{"formula": "O interstitial in amorphous InGaZnO₄ (cooling rate 270 K/ps)", "case": "at a site where it rests at charge 0 as a peroxide ion, with O bonded to In at 2.17 Å, In at 2.23 Å, In at 2.24 Å, and O bonded to Ga at 1.90 Å, In at 2.25 Å", "xc": "DD-PBE0", "remark": "a learned potential made the glass; not checked against measurements, and a related check on crystals missed; a single hole may be bound too weakly; one site in one model; a lower form of another sort isn't counted", "E_CBM - E(0/-1) [eV]": 1.06, "E_CBM - E(-1/-2) [eV]": 1.90, "acceptor ionization energy (0/-1) [eV]": 2.31, "E(-1/-2) - E_VBM [eV]": 1.47}
{"formula": "O-site N in amorphous In-Ga mixed oxide ([In]:[Ga] = 1:1)", "case": "at the oxygen site bound to gallium at 1.88 and 1.93 Å and to indium at 2.17 Å before defect formation", "xc": "DD-PBE0", "remark": "a learned potential made the glass; not checked against measurements, and a related check on crystals missed; a single hole may be bound too weakly; one site in one model", "donor ionization energy (+1/0) [eV]": 0.79, "E_CBM - E(0/-1) [eV]": 1.22, "E(+1/0) - E_VBM [eV]": 2.98, "acceptor ionization energy (0/-1) [eV]": 2.55}
{"formula": "self-trapped holes (a peroxide at charge +2) in amorphous Ga2O3", "case": "on atoms within a few Å of an O site at the top of the valence band, originally bonded to Ga at 1.78 Å, Ga at 1.92 Å, Ga at 1.94 Å", "xc": "DD-PBE0", "remark": "a learned potential made the glass; not checked against measurements, and a related check on crystals missed; one site in one model", "E_CBM - E(+2/0) [eV]": 2.79, "E(+2/0) - E_VBM [eV]": 2.09}
{"formula": "oxygen vacancy in amorphous In–Ga–Zn–O (In:Ga:Zn = 1:2:1)", "case": "8-site average, 1 In + 2 Ga around O", "xc": "DFT-HSE06", "remark": "a learned potential made the glass; not checked against measurements; the RPA puts such levels lower in energy", "energy separation E_C − E_T for the +2/0 transition, each charge state having made any downhill hop [eV]": -0.30}
{"formula": "Cl on O's site in amorphous In-Ga oxide (In:Ga = 1:2)", "case": "at an O site originally bonded to Ga at 1.83 Å, In at 2.06 Å, In at 2.15 Å", "xc": "DFT-HSE06", "remark": "a learned potential made the glass; not checked against measurements; one site in one model", "E_CBM - E(+1/-1) [eV]": -0.35}
{"formula": "substitutional H on an O site in amorphous indium zinc oxide (In/Zn = 5/1)", "case": "average over 3 sites with 4 In around the site", "xc": "DFT-HSE06", "remark": "a learned potential made the glass; not checked against measurements; the RPA puts such levels lower in energy; leaves out sites that trap nothing; some of its traps are shallow in r2SCAN, and may ionise in a larger cell", "E_CBM - E(+1/-1) [eV]": -0.85, "energy separation E_C − E_T for the +1/-1 transition, each charge state having made any downhill hop [eV]": -1.15}
{"formula": "O-site F in amorphous Ga-Zn mixed oxide ([Ga]:[Zn] = 2:1)", "case": "O site, first coordination shell in the undefected structure: 3 Ga at 1.86, 1.92, 2.02 Å", "xc": "HSE06 (relaxed in HSE06)", "remark": "a learned potential made the glass; not checked against measurements; one site in one model", "E_CBM - E(+1/-1) [eV]": -0.01}
{"formula": "N_O in amorphous In-Ga-Zn-O (In:Ga:Zn = 1:1:2)", "case": "at the oxygen position bound to zinc at 1.96, 1.97 and 2.12 Å and to indium at 2.17 Å before defect formation", "xc": "DFT-r2SCAN", "remark": "a learned potential made the glass; not checked against measurements, and a related check on crystals missed; a single hole may be bound too weakly; one site in one model", "E_CBM - E(0/-1) [eV]": 0.43, "acceptor ionization energy (0/-1) [eV]": 0.85}
{"formula": "H_i in a-In-Ga-O (In:Ga = 2:1)", "case": "180-atom supercell, sample 4", "xc": "DFT-r2SCAN", "remark": "a learned potential made the glass; not checked against measurements; the RPA puts such levels lower in energy; the trap may ionise in a larger cell", "E_CBM − ε(+1/-1), each charge state in its own ground-state site [eV]": -0.93}
{"formula": "interstitial H in amorphous In-Ga-Zn oxide (In:Ga:Zn = 10:1:1)", "case": "mean over sites", "xc": "DD-PBE0", "remark": "a learned potential made the glass; not checked against measurements", "(+1/-1) CTL below the CBM (hydridic H only at charge -1) [eV]": -1.03}
{"formula": "interstitial H in amorphous In-Ga-Zn oxide (In:Ga:Zn = 2:1:2)", "case": "161-atom sample no. 2", "xc": "DFT-r2SCAN", "remark": "a learned potential made the glass; not checked against measurements; the RPA puts such levels lower in energy", "+1/-1 charge-state transition level measured downward from the CBM (each charge at its preferred site, non-hydride configurations excluded at -1) [eV]": -1.15, "E_CBM − ε(+1/-1), each charge state in its own ground-state site [eV]": -1.01}
{"formula": "H_i in a-In-Zn-O (In:Zn = 2:1)", "case": "168-atom supercell, sample 8", "xc": "HSE06 (relaxed in HSE06)", "remark": "a learned potential made the glass; not checked against measurements; the RPA puts such levels lower in energy; corrected for the glass's own relaxation", "+1/-1 charge-state transition level measured downward from the CBM (each charge at its preferred site, non-hydride configurations excluded at -1) [eV]": -1.31, "E_CBM − ε(+1/-1), each charge state in its own ground-state site [eV]": -0.96}
{"formula": "O-site N in amorphous Ga-Zn mixed oxide ([Ga]:[Zn] = 5:1)", "case": "O site, d(O–Ga) = 1.90, 1.92 Å and d(O–Zn) = 2.01, 2.12 Å in the pristine structure", "xc": "DFT-r2SCAN", "remark": "a learned potential made the glass; not checked against measurements, and a related check on crystals missed; a single hole may be bound too weakly; one site in one model", "donor ionization energy (+1/0) [eV]": 1.36, "E_CBM - E(0/-1) [eV]": 1.30, "E(+1/0) - E_VBM [eV]": 0.80, "acceptor ionization energy (0/-1) [eV]": 0.87}
{"formula": "N_O in amorphous In-Ga-Zn-O (In:Ga:Zn = 3:1:1)", "case": "parent site O, CN = 4: Ga (2.00 Å), In (2.19, 2.32, 2.34 Å)", "xc": "DFT-HSE06", "remark": "a learned potential made the glass; not checked against measurements, and a related check on crystals missed; the RPA puts such levels lower in energy; one site in one model", "E_CBM - E(+1/-1) [eV]": 0.78}
{"formula": "O_i in a-In-Ga-O (In:Ga = 3:1)", "case": "peroxo site (q = 0 geometry), O(1)–In 2.20/2.24 Å, O(2)–Ga 1.89 Å, O(2)–In 2.14 Å", "xc": "HISS", "remark": "a learned potential made the glass; not checked against measurements, and a related check on crystals missed; one site in one model", "E_CBM - E(0/-2) [eV]": 1.00, "E(0/-2) - E_VBM [eV]": 2.22}
{"formula": "N_O in amorphous In-Ga-Zn-O (In:Ga:Zn = 4:1:1)", "case": "O site, first coordination shell in the undefected structure: 3 In at 2.11, 2.11, 2.11 Å", "xc": "HISS", "remark": "a learned potential made the glass; not checked against measurements, and a related check on crystals missed; one site in one model; may include the glass's own relaxation", "E_CBM - E(+1/-1) [eV]": 1.19, "E(+1/-1) - E_VBM [eV]": 1.91}